rev-vdW-DF2 gives ordered Zr0.5Ti0.5S1.5Se0.5 (#156) (shear strain of +3.6% between the [1-100] and [0001] directions) an energy relative to the unstrained structure of 1.084 meV/atom and a shear stress of 0.472 GPa.
SevenNet-0 (machine-learned potential) gives ordered Sc0.75In0.25N (#12) ((001) plane strained biaxially by -0.5%) an energy relative to the unstrained structure of 0.660 meV/atom and an average in-plane stress (σxx + σyy)/2 (tensile > 0) of -1.796 GPa.
PBE predicts that α-cadmium sulfate ((100) plane strained biaxially by +1%) has an energy relative to the unstrained structure of 0.153 meV/atom and an average in-plane stress (σxx + σyy)/2 (tensile > 0) of 0.535 GPa.
GFN1-xTB (tight binding) predicts that SnSi5 (#156) (shear strain of +2.4% between the [0001] and [11-20] directions) has an energy relative to the unstrained structure of 1.290 meV/atom and a shear stress of 0.738 GPa.